| formula | space group | system | functional | result |
|---|---|---|---|---|
| ordered Hf$_{0.5}$Ti$_{0.5}$Si | Pmc2$_1$, orthorhombic | (010) slab, 10.3-Å-thick slab | GGA-PBE | mean density of states in a window of roughly ±0.2 eV centred on E$_F$ 0.709 states/eV per atom |
| rutile VO2 | P42/mnm | (100) surface, 11.3 Å film | DFT-LDA | mean density of states in a window of roughly ±0.2 eV centred on E$_F$ 0.638 states/eV per atom |
| TaWMo$_2$ | Cmm2, orthorhombic | (010) slab, 11.4-Å-thick slab | DFT-LDA | mean density of states in a window of roughly ±0.2 eV centred on E$_F$ 0.725 states/eV per atom |
| LaCuAl$_3$ | I4mm, tetragonal | (100) slab, 4.3-Å-thick slab | PBE+D3(BJ) | mean density of states in a window of roughly ±0.2 eV centred on E$_F$ 0.618 states/eV per atom |
| RuCoAl$_2$ | P4/mmm, tetragonal | (110) slab, 8.2-Å-thick slab | GGA-PBE | mean density of states in a window of roughly ±0.2 eV centred on E$_F$ 0.876 states/eV per atom |
| MnFeGe$_2$ | P2$_1$, monoclinic | - | DFT-LDA | mean density of states in a window of roughly ±0.2 eV centred on E$_F$ 0.698 states/eV per atom; spin polarisation in the vicinity of the Fermi level -63.57 %; largest on-site spin moment 2.138 μ_B |
| Si$_2$CGe | P3m1, trigonal | (11-20) slab, 8.6-Å-thick slab | r²SCAN | mean density of states in a window of roughly ±0.2 eV centred on E$_F$ 0.149 states/eV per atom |
| TaN | - | (11-20) film, about 7 Å thick | GGA-PBEsol | mean density of states in a window of roughly ±0.2 eV centred on E$_F$ 0.539 states/eV per atom |